crystal; space group; functional; result
orthorhombic La3P2O; Pnma; r2SCAN meta-GGA; "Bader volume averaged over La sites 22.7 Å^3; Bader volume averaged over P sites 34.0 Å^3; Bader volume averaged over O sites 13.6 Å^3"
YSc4Hf; Amm2; r2SCAN meta-GGA; "elastic constant C11 104 GPa; elastic constant C12 27.6 GPa; elastic constant C13 37.0 GPa; elastic constant C22 112 GPa; elastic constant C23 41.2 GPa; elastic constant C33 97.4 GPa"
tetragonal intermetallic SrNiZn2Ga; P4/mmm; r2SCAN meta-GGA; "color coordinate L* 78; a* coordinate in CIELAB color space -1; b* -6; CIELAB chroma 6"
ZrRuGa2; P21/m; r2SCAN meta-GGA; "imaginary part of the dielectric constant due to interband transitions at 3 eV 17; imaginary part of the dielectric constant due to interband transitions at 5 eV 9.9"